DFT results

1. aqueous SiH2(NH2)-NHSiH3 + HF2⁻ reaction (Si–N cleavage, cluster model of hydrogen-rich nitride or polysilazane), 3 further explicit waters, etchant at 1 mol/L, associative path: PBE0-D3(BJ)/SMD//B3LYP-D4 (remark: this method missed its lab check; no saddle was found, so a constrained structure stands in for it) relative Gibbs energy of TS4 (Si-N bond breaking, 25 °C, separated reactants set to zero) 4.5 kJ/mol
2. splitting of ZrF3-OZr(OH)3 (ZrO2 model cluster) at the Zr–O bond by H2O2 (its O–O bond remaining unbroken) under aqueous conditions, 3 further explicit waters, etchant at 1 mol/L, a path on which the metal first binds the new group: PBE0-D3(BJ)/SMD//B3LYP-D4 (remark: this method missed its lab check; includes the metal's uptake of water; the metal may hold too few waters; forms with a further bridge, which can be much lower, were left out) G_rel of the 4th TS (2 hydrogen transfers, 25 °C, zero at separated reactants) -45.1 kJ/mol, Gibbs energy of the fourth intermediate relative to the separated reactants (with the bond whole and a new group other than water on the metal, 25 °C) -48.0 kJ/mol, Gibbs free energy of the fifth transition state (Zr–O bond cleavage) relative to the separated reactants at 25 °C -43.5 kJ/mol, Gibbs energy ΔG of the post-reactive complex relative to the reactants at infinite separation (25 °C) -74.1 kJ/mol
3. aqueous cleavage of the B-O bond of B(OH)2-OSi(OH)3 (a cluster model of borosilicate glass) by HF with acetic acid, 3 further explicit waters, etchant at 1 mol/L, its parts already together, associative path: ωB97M-V/SMD//B3LYP-D4 (remark: this method missed its lab check) relative Gibbs energy of TS4 (B-O bond breaking, 25 °C, separated reactants set to zero) 33.3 kJ/mol, Gibbs energy ΔG of the post-reactive complex relative to the reactants at infinite separation (25 °C) 15.1 kJ/mol
4. the aqueous cleavage of the Si-N bond of Si(NH2)3-NHSi(CH3)3 (a cluster model of SiCN) by HF2⁻, 3 further explicit waters, etchant at 1 mol/L, associative path: r2SCAN-D4/SMD//B3LYP-D4 (remark: this method missed its lab check) relative Gibbs energy of TS4 (Si-N bond breaking, 25 °C, separated reactants set to zero) 2.1 kJ/mol, Gibbs energy ΔG of the post-reactive complex relative to the reactants at infinite separation (25 °C) -26.8 kJ/mol
5. HF-induced splitting of the Si–N bond in a water-solvated silicon nitride cluster (Si(NH2)3-NHSiF3), 3 further explicit waters, etchant at 1 mol/L, associative path: r2SCAN-D4/SMD//B3LYP-D4 (remark: this method missed its lab check) relative Gibbs energy of TS4 (Si-N bond breaking, 25 °C, separated reactants set to zero) 2.6 kJ/mol, Gibbs energy ΔG of the post-reactive complex relative to the reactants at infinite separation (25 °C) -81.3 kJ/mol
6. H3PO4-aided reaction of Si(NH2)(OH)2-N(SiH3)2 (SiN cluster model) with liquid water to break the Si-N bond, 3 further explicit waters, etchant at 1 mol/L, associative path: PBE0-D3(BJ)/SMD//B3LYP-D4 (remark: this method missed its lab check) relative Gibbs energy of TS4 (Si-N bond breaking, 25 °C, separated reactants set to zero) 1.3 kJ/mol, Gibbs energy ΔG of the post-reactive complex relative to the reactants at infinite separation (25 °C) -42.0 kJ/mol
7. reaction in which H2PO4⁻ helps water split the Si–N bond of the silicon nitride model fragment Si(NH2)2(OH)-NHSiH3 in an aqueous medium, 3 further explicit waters, etchant at 1 mol/L, associative path: LC-ωPBE-D3(BJ)/SMD//B3LYP-D4 (remark: this method missed its lab check; in ωB97M-V/SMD it lies below a neighboring minimum, so is no barrier from that side) ΔG(TS4) vs. separated reactants (H transfer, 25 °C) -35.1 kJ/mol
8. Ti–N bond-breaking step in wet etching of surface-oxidized titanium nitride by aqueous H2O2 (Ti(OH)3-NHTi(OH)3 cluster, no O–O scission), 3 further explicit waters, etchant at 1 mol/L, a path on which the metal first binds the new group: ωB97M-V/C-PCM//B3LYP-D4 (remark: this method missed its lab check; includes the metal's uptake of water; the metal may hold too few waters; forms with a further bridge, which can be much lower, were left out) relative Gibbs energy of TS4 (Ti-N bond breaking, 25 °C, separated reactants set to zero) -29.3 kJ/mol, Gibbs energy ΔG of the post-reactive complex relative to the reactants at infinite separation (25 °C) -81.9 kJ/mol
9. H3O⁺-assisted cleavage of the Si–N bond of SiF3-NHSiH3 (a Si3N4 model cluster) by H3PO4 in water, 3 further explicit waters, etchant at 1 mol/L, its parts already together, associative path: r2SCAN-D4/SMD//B3LYP-D4 (remark: this method missed its lab check) ΔG(TS4) vs. separated reactants (Si-N breaks, H transfer, 25 °C) 13.0 kJ/mol, Gibbs energy ΔG of the post-reactive complex relative to the reactants at infinite separation (25 °C) -45.8 kJ/mol
10. aqueous cleavage of the Si-N bond of SiF3-N(SiH3)2 (a cluster model of silicon nitride) by water (helped by NH4⁺), 3 further explicit waters, etchant at 1 mol/L, associative path: LC-ωPBE-D3(BJ)/SMD//B3LYP-D4 (remark: this method missed its lab check) relative Gibbs energy of TS4 (Si-N bond breaking, 25 °C, separated reactants set to zero) 22.4 kJ/mol, Gibbs energy ΔG of the post-reactive complex relative to the reactants at infinite separation (25 °C) -17.5 kJ/mol
11. the aqueous cleavage of the Ta-O bond of TaO(OH)2-OTaO(OH)2 (a cluster model of Ta2O5) by two HF, 3 further explicit waters, etchant at 1 mol/L, its parts already together, a path on which the metal first binds the new group: ωB97M-V/SMD//B3LYP-D4 (remark: this method missed its lab check; includes the metal's uptake of water; the metal may hold too few waters; forms with a further bridge, which can be much lower, were left out) G_rel of the 4th TS (2 hydrogen transfers, 25 °C, zero at separated reactants) -104.6 kJ/mol, Gibbs energy of the fourth intermediate relative to the separated reactants (with the bond whole and a new group other than water on the metal, 25 °C) -155.0 kJ/mol, Gibbs free energy change from the isolated reactants to the fifth transition state, which involves 2 hydrogen transfers, at 25 °C -102.7 kJ/mol, Gibbs energy of the fifth intermediate relative to the separated reactants (with the bond whole and a new group other than water on the metal, 25 °C) -113.2 kJ/mol, Gibbs energy ΔG of the post-reactive complex relative to the reactants at infinite separation (25 °C) -144.0 kJ/mol